{"formula": "clean Si(001)-2×1", "case": "reaction SiHCl3(g) → SiCl3* + H* (dissociative adsorption) at the two atoms of one dimer (bare Si and bare Si), 2.36 nm² cell", "xc": "transition-state theory on rev-vdW-DF2//r²SCAN+rVV10", "remark": "r2SCAN+rVV10 missed its lab check on barriers", "log10(k/s⁻¹) from the adsorbed state at 800 °C": 10.5, "log10(k/s⁻¹) from the adsorbed state at 1000 °C": 10.7}